Calculated properties

Calculations on Ga3O3N [No. 6] with DFT-HSE06 yield a theoretical minimum direct energy gap of 2.59 eV and a theoretical band gap including spin-orbit coupling of 2.56 eV.